Simulation summary

Ti4Ir3 (P-1)
functional: DFT-r2SCAN
states at Fermi level with spin-orbit coupling: 0.52 per eV per atom
cohesive energy with spin-orbit coupling: 6.25 eV/atom

CaLaPdAu (Amm2)
functional: DFT-r2SCAN
states at the Fermi level: 0.64 per eV per atom

MoAl5 (P6_322)
functional: DFT-r2SCAN
bulk modulus: 133 GPa

Y3Co4B4N3 (I4/mmm)
functional: DFT-r2SCAN
net magnetic moment: 0.00 μB per atom

Tl2PO3 (Pbca)
functional: DFT-r2SCAN
field gradient Vzz (P): 1.11 ×10²¹ V/m²
field gradient's asymmetry (P): 0.64

Cr2AlSi3 (P4mm)
functional: DFT-r2SCAN
formation energy: -0.21 eV per atom

LiMgPtSn (F-43m)
functional: DFT-r2SCAN
mean interband ε2 from 800 to 2500 nm: 8.0

TaVIrPt (Pmmm)
functional: DFT-r2SCAN
unscreened plasma energy of free electrons: 4.61 eV
least unscreened plasma energy over polarisations: 4.34 eV
lowest plasmon: 14.31 eV
sunlight absorbed by an opaque piece: 41 %
daylight through a 10 nm film: 15 %
width of hyperbolic range: 0.00 eV

CaPd2In2 (P2_1/m)
functional: DFT-r2SCAN
states at the Fermi level per eV per atom of its element (Ca 3d): 0.31
states at the Fermi level per eV per atom of its element (Pd 4d): 0.21
states at the Fermi level per eV per atom of its element (In 5s): 0.077
states at the Fermi level per eV per atom of its element (In 5p): 0.55

Na3IrCl7 (Cm)
functional: r2SCAN+rVV10
hole mass (at 21° from [10−1]): 2.7 m_e
hole mass (at 5° from [101]): 4.0 m_e
hole mass (along b): 4.9 m_e

CaSnVF6 (P-31c)
functional: r2SCAN+U
mean electron effective mass: 0.87 electron masses

ZrNi15Ge4 (P4/mmm)
functional: DFT-r2SCAN
plasma frequency: 1.76 eV
rms Fermi velocity: 1.57 ×10⁵ m/s
resistivity times mean free path: 29.2 ×10⁻¹⁶ Ω m²
lowest plasma frequency: 1.25 eV
highest plasma frequency: 1.97 eV
resistivity times mean free path along best axis: 24.7 ×10⁻¹⁶ Ω m²

CaLaCuGe3 (Fmmm)
functional: DFT-r2SCAN
interband ε2 (3 eV): 15
interband ε2 (5 eV): 7.9

BaCu9Ge4 (I4/mcm)
functional: DFT-r2SCAN
reflectance (450 nm): 53 %
reflectance (550 nm): 65 %
reflectance (633 nm): 64 %
reflectance (650 nm): 63 %

BaGaThN3 (P21/m)
functional: DFT-r2SCAN
distance to the next valence band: 0.00 eV

NbRh2Pt6 (C2/m)
functional: DFT-r2SCAN
plasma frequency: 3.82 eV
rms Fermi velocity: 2.82 ×10⁵ m/s
resistivity times mean free path: 10.9 ×10⁻¹⁶ Ω m²
lowest plasma frequency: 3.45 eV
highest plasma frequency: 4.29 eV
resistivity times mean free path along best axis: 9.07 ×10⁻¹⁶ Ω m²

Mg2AuGa3 (Pmm2)
functional: DFT-r2SCAN
width of hyperbolic range: 0.00 eV
mean interband ε2 from 800 to 2500 nm: 27

Mn3TeS8 (R-3m)
functional: r2SCAN+rVV10
band centre from the Fermi level (filled shells, S 3p): -3.57 eV

BaEuGa4O8 (Imm2)
functional: DFT-r2SCAN
electrons per atom (filled shells, Ga 4s): 0.5
band centre from the Fermi level (filled shells, Ga 4s): -9.22 eV
electrons per atom (filled shells, Ga 4p): 0.8
band centre from the Fermi level (filled shells, Ga 4p): -6.94 eV
electrons per atom (filled shells, O 2p): 5.0
band centre from the Fermi level (filled shells, O 2p): -5.87 eV

MgZn11Ga (C2/m)
functional: DFT-r2SCAN
elastic constant (C44): 26.5 GPa
elastic constant (C55): 30.2 GPa
elastic constant (C66): 31.7 GPa
elastic constant (C15): 2.1 GPa
elastic constant (C25): -5.2 GPa
elastic constant (C35): 1.7 GPa

Sc4GeC2S (P-6m2)
functional: DFT-r2SCAN
formation energy: -1.14 eV per atom

ScPdZnIn (F-43m)
functional: DFT-r2SCAN
electrons per atom (filled shells, In 5s): 1.2
band centre from the Fermi level (filled shells, In 5s): -6.41 eV
electrons per atom (filled shells, In 5p): 2.9
band centre from the Fermi level (filled shells, In 5p): -2.99 eV

Sc4FePd3 (P4/mmm)
functional: DFT-r2SCAN
reflectance (450 nm): 37 %
reflectance (550 nm): 46 %
reflectance (633 nm): 57 %
reflectance (650 nm): 59 %

NaAg2Cl5 (Cmcm)
functional: r2SCAN+rVV10 shifted to the HSE06 gap
refractive index at 589 nm (along a): 1.71
refractive index at 589 nm (along b): 2.40
refractive index at 589 nm (along c): 0.40

PdAgZn5 (Imma)
functional: DFT-r2SCAN
reflectance (450 nm): 62 %
reflectance (550 nm): 61 %
reflectance (633 nm): 64 %
reflectance (650 nm): 65 %

Li2HgZnF8 (C2/m)
functional: DFT-r2SCAN
volume: 11.7 Å³ per atom

CaSn5Se6 (C2/m), 119Sn Mössbauer spectroscopy
functional: r2SCAN+rVV10
mean isomer shift against CaSnO3 or SnO2: 3.77 mm/s

Ti6VRh5 (Immm)
functional: DFT-r2SCAN
reflectance (450 nm): 45 %
reflectance (550 nm): 57 %
reflectance (633 nm): 64 %
reflectance (650 nm): 65 %

hexagonal Na2CO3
functional: DFT-r2SCAN
electrons per atom (filled shells, C 2p): 1.4
band centre from the valence band top (filled shells, C 2p): -6.17 eV
electrons per atom (filled shells, O 2p): 4.9
band centre from the valence band top (filled shells, O 2p): -3.25 eV

TaNb3Ru2 (Cmmm)
functional: DFT-r2SCAN
interband ε2 (0.5 eV): 93
interband ε2 (0.75 eV): 61
interband ε2 (1 eV): 56
interband ε2 (1.25 eV): 54
interband ε2 (1.5 eV): 49
interband ε2 (2 eV): 41

Mg(VO)4(PO4)4 (P1)
functional: r2SCAN+U
hole mass (along a): 2.5 m_e

Cu2HgSiTe2S2 (C2)
functional: r2SCAN shifted to the HSE06 gap
refractive index at 589 nm (nearly perpendicular to the ab plane): 3.42
refractive index at 589 nm (along b): 3.47
refractive index at 589 nm (at 8° from a): 3.51